Calculated properties

- Si, substitutional gallium dopant paired with a substitutional indium dopant, total spin moment of 1 μB in the -1 charge state and 0 μB in the -2 charge state: DD-r²SCAN (remark: the pair isn't bound at some charges; such values missed their lab check) emission FWHM at 0 K for hole capture in charge state -2 0.15 eV
- β-Si$_3$N$_4$ [#176], aluminum at the silicon position paired with a nitrogen-site vacancy, at the N site with 3 Si neighbors (average distance 1.74 Å), spin moment 1 μB in the -1 charge state and 0 μB in the -2 charge state: DFT (r2SCAN) (remark: the pair isn't bound at some charges; such values missed their lab check) PL FWHM (0 K, electron capture, initial charge -1) 0.57 eV, emission FWHM at 0 K for hole capture in charge state -2 0.57 eV
- 3C-SiC [F-43m], Zn on Si's site, net spin 1 μB at charge -1 and 0 μB at charge -2: hybrid DFT (HSE06) (remark: such values missed their lab check) PL FWHM (0 K, electron capture, initial charge -1) 0.39 eV, emission FWHM at 0 K for hole capture in charge state -2 0.34 eV
- cubic Y2O3 [Ia-3], vanadium (V, which isn't a vacancy) on Y's site, on the Y site with 6 O neighbours at a mean 2.28 Å, net spin 1 μB at charge +1 and 2 μB at charge 0: hybrid DFT (HSE06) (remark: such values missed their lab check) PL FWHM (0 K, electron capture, initial charge +1) 0.66 eV
- monoclinic ZrO2 [P21/c], Cl on O's site, on the O site with 3 Zr neighbours at a mean 2.09 Å, net spin 0 μB at charge +1 and 1 μB at charge 0: hybrid DFT (HSE06) (remark: the host also self-traps holes; such values missed their lab check) emission FWHM at 0 K for hole capture in charge state 0 0.53 eV